V3Rh5 in Amm2 by DFT-r2SCAN → cell volume per atom 13.5 Å³ per atom
CrFeB8 in #4 by DFT-PBE → cell volume per atom 7.3 Å³ per atom
BaPtTe2 in Cmcm by r2SCAN+rVV10 → cell volume per atom 33.3 Å³ per atom
Lu2Se3 in #12 by r2SCAN+rVV10 → cell volume per atom 25.2 Å³ per atom